Calculated properties

tungsten thermal ALD on the W(110) surface by alternating W(CH3)6 and H2 pulses, doses: 10 Pa for 2 s then 100 Pa for 10 s, with 5 s purges by a mean-field microkinetic model on r2SCAN+rVV10//rev-vdW-DF2 (worse than guessing on published processes) (remark: this model missed its lab check; the model has no sink for the precursor's carbon, so any that stays limits growth; saturation is unsure, as dense layers rebuild the surface; no growth of W, with solid WC favoured; that may be false, as this functional puts deposition too far uphill) -> net W atom uptake per ALD cycle at 400 °C 0.016 atoms/nm²
an O vacancy with added H near the interface of amorphous La2O3 on amorphous HfO2, 0.5 Å into the amorphous HfO2 from interface 1 by DFT-r2SCAN (remark: one site in one model; a lower structure may be missing; the passivant doesn't stay bonded at the defect; includes a wider rearrangement of the stack; not checked against measurements) -> energy gain on capture of a free H atom (positive if bound) without change of the charge state +2 1.30 eV, energy gain on capture of a free H atom (positive if bound), Fermi level at the a-La2O3 valence band maximum 4.59 eV, H binding energy with EF at midgap of a-La2O3 (free-atom reference, positive = bound) 2.73 eV
gallium(III) nitride, F(i)–As(N), charge 0, spin 1/2, about Cs symmetry, nucleus: Ga with 3 N at 1.93 to 1.95 Å, 1 F at 2.15 Å and 1 As at 2.40 Å, 2.4 Å from the atom with the most spin by r2SCAN on HSE06 geometries (remark: this charge is never the stable one) -> ⁶⁹Ga quadrupole coupling constant 36.8 MHz, spin density integrated over the atom's Voronoi cell 0.050 electrons
silicon, Cl(i)–C(Si), μ_tot(q = 0) = 1 μB, μ_tot(q = -1) = 0 μB, q = -1 in a metastable atomic configuration by DFT-HSE06 (remark: one charge would lose its carrier to a band) -> E(0/-1) - E_VBM 1.21 eV, E_CBM - E(0/-1) -0.07 eV
germanium, S(Ge)–C(Ge), at the measured lattice, charge +1, spin 1/2, about C3v symmetry, nucleus: S with 3 Ge at 2.40 Å, part of the defect, 3.29 Å from the atom with the most spin by DD-PBE0 on HSE06 geometries (remark: the isotropic part lacks core polarization) -> A_iso(³³S) 27.0 MHz, b(³³S) [A∥ = a + 2b] 0.91 MHz
HZO [Pc, no. 7], V(O)–Ga(Hf), polar orthorhombic phase, Hf and Zr in alternate (001) planes, charge -2, spin 1/2, on the O site with 2 Hf and 1 Zr at a mean 2.11 Å, about C1 symmetry, nucleus: Zr with 7 O at 2.04 to 2.25 Å, 3.52 Å from the atom with the most spin by r2SCAN on HSE06 geometries (remark: hardly checked against measurements for such a metal; the orbital term is left out, and may be large; the isotropic part lacks core polarization; in a test radical the isotropic part was over 25% off the all-electron value) -> ⁹¹Zr dipolar hyperfine term T (A∥ = a_iso + 2T) -0.78 MHz
ruthenium metal [Fm-3m, no. 225], (110) biaxial tension, equal in-plane strains, zero out-of-plane normal stress by DFT-r2SCAN -> M_biaxial (small-strain limit) 707 GPa
HfO2 (polar orthorhombic, No. 29) doped with Sc on 6.25% of cation sites and H on 3.12% of anion sites, zero pressure, single Hf30Sc2O62H2 SQS realization, uniform (no nucleation or domain walls) switching through the tetragonal phase by HSE06 on r2SCAN+rVV10 geometries (remark: not checked against measurements) -> polarization reversal barrier 74.6 meV per formula unit